r²SCAN run on SrZrPt2 (P4/mmm) finished: resistivity times mean free path along worst axis = 18.4 ×10⁻¹⁶ Ω m²
r2SCAN+rVV10 shifted to the HSE06 gap run on K10Se4S (I4/m) finished: onset of direct absorption at 1 per μm = 3.27 eV, calculated onset above band gap = 0.16 eV, onset of direct absorption at 10 per μm = 3.84 eV, direct absorption at 589 nm = 0.00 per μm, efficiency of an ideal solar cell 0.5 μm thick by direct absorption = 2.4 %
r²SCAN run on trigonal TlGd(SeO4)2 (#164) finished: mean Bader basin volume (Tl) = 30.4 Å³, mean Bader basin volume (Gd) = 14.9 Å³, mean Bader basin volume (Se) = 8.5 Å³, mean Bader basin volume (O) = 18.3 Å³
r²SCAN run on monoclinic NbSbO5 (#15) finished: elastic constant (C44) = 60.2 GPa, elastic constant (C55) = 163 GPa, elastic constant (C66) = 66.3 GPa, elastic constant (C15) = 165 GPa, elastic constant (C25) = -42.0 GPa, elastic constant (C35) = -8.5 GPa
r²SCAN run on tetragonal La2Cu4Sn3Ge (#115) finished: volume = 20.7 Å³ per atom
r²SCAN run on orthorhombic TiMnGe (#62) finished: mean Bader basin volume (Ti) = 11.2 Å³, mean Bader basin volume (Mn) = 13.6 Å³, mean Bader basin volume (Ge) = 20.5 Å³
r²SCAN run on tetragonal La2PdAl7 (#115) finished: quadrupole coupling size (Pd) = 49.7 MHz, highest NQR line (Pd) = 14.9 MHz
r2SCAN+rVV10 run on C5H9Cl5MoNO2 (P21) finished: bulk modulus = 14 GPa
r²SCAN run on tetragonal Pd6Au2Ga (#136) finished: mean Bader charge (Pd) = -0.06 e, mean Bader charge (Au) = -0.19 e, mean Bader charge (Ga) = 0.76 e
r²SCAN run on orthorhombic LaNiCuGa5 (#44) finished: nearest neighbours (Ni–Ga) = 2.29 Å, nearest neighbours (Cu–Ga) = 2.34 Å, nearest neighbours (La–Cu) = 3.22 Å
r²SCAN run on monoclinic Ca2Au2Sn (#15) finished: states at Fermi level with spin-orbit coupling = 0.30 per eV per atom
r2SCAN+rVV10 run on orthorhombic La3YTe6 (#58) finished: mean electron effective mass = 0.41 electron masses
r²SCAN run on rhombohedral AgRuO3 (#148) finished: field gradient Vzz (O) = -5.08 ×10²¹ V/m², field gradient's asymmetry (O) = 0.17, quadrupole coupling size (O) = 3.15 MHz, highest NQR line (O) = 0.938 MHz
r2SCAN+rVV10 run on orthorhombic GdO(IO3) (#29) finished: electron mass (along c) = 0.56 m_e, electron mass (along a) = 0.80 m_e, electron mass (along b) = 12 m_e
r2SCAN + spin-orbit coupling run on cubic Li6CaCl8 (#225) finished: valence split off energy = 0.13 eV, valence spin splitting = 0.00 meV, valence spin splitting coefficient α = 0.00 eV Å, conduction spin splitting = 0.00 meV, conduction spin splitting coefficient α = 0.00 eV Å
r²SCAN run on tetragonal Sc2Ir4AlSi3 (#115) finished: states at Fermi level with spin-orbit coupling = 0.55 per eV per atom, cohesive energy with spin-orbit coupling = 6.12 eV/atom